thermal ALD of Mo on the Mo(110) surface from alternating pulses of MoF5 and 1,3-cyclohexadiene (CHD), doses: 10 Pa for 2 s then 100 Pa for 10 s, with 5 s purges, chd: 1,3-cyclohexadiene by a mean-field microkinetic model on r²SCAN+rVV10//rev-vdW-DF2 (worse than guessing on published processes) (remark: this model missed its lab check; no growth of Mo, with solid MoF3 favoured; that may be false, as this functional puts deposition too far uphill) => net areal density of Mo atoms added per cycle at 300 °C 0.00 atoms/nm², net areal density of Mo atoms added per cycle at 400 °C 0.00 atoms/nm²
thermal ALD of Mo3Si on Si-terminated Mo3Si(110) from MoO2Br2, then Si3H8, doses: 10 Pa for 2 s then 100 Pa for 10 s, with 5 s purges by a mean-field microkinetic model on optB88-vdW//rev-vdW-DF2 (worse than guessing on published processes) (remark: this model missed its lab check; some by-products' volatility is assumed; saturation is unsure, as dense layers rebuild the surface; no growth of Mo3Si, with solid SiO2 favoured; that may be false, as this functional puts deposition too far uphill) => net areal density of Mo atoms added per cycle at 200 °C 0.00 atoms/nm², net areal density of Si atoms added per cycle at 200 °C 0.00 atoms/nm², net areal density of Mo atoms added per cycle at 300 °C 0.00 atoms/nm², net areal density of Si atoms added per cycle at 300 °C 0.00 atoms/nm², net areal density of Mo atoms added per cycle at 400 °C 0.00 atoms/nm², net areal density of Si atoms added per cycle at 400 °C 0.00 atoms/nm²
thermal ALD of MoSi2 on Si-terminated tetragonal MoSi2(112) from MoCl4, then Si3H8, doses: 10 Pa for 2 s then 100 Pa for 10 s, with 5 s purges by a mean-field microkinetic model on RPBE//rev-vdW-DF2 (worse than guessing on published processes) (remark: this model missed its lab check; some by-products' volatility is assumed; saturation is unsure, as dense layers rebuild the surface; no growth of MoSi2; that may be false, as this functional puts deposition too far uphill; not yet steady) => net areal density of Mo atoms added per cycle at 100 °C 0.00 atoms/nm², net areal density of Si atoms added per cycle at 100 °C 0.00 atoms/nm², net areal density of Mo atoms added per cycle at 200 °C 0.00 atoms/nm², net areal density of Si atoms added per cycle at 200 °C 0.00 atoms/nm²